Within the study of a defect (r2SCAN, against HSE06's band edges), interstitial Co in AgPS (Pnma) is found to have a defect formation energy (DFE) with EF at the center of the band gap, under defect-favoring growth conditions of 2.70 eV and an energy to form the interstitial from its elemental reservoir at a mid-gap Fermi level of 0.89 eV.